With revTPSS, we obtain for rhombohedral AsP(112̄0) in R3m (16.3-Å-thick slab) a work function of 4.83 eV.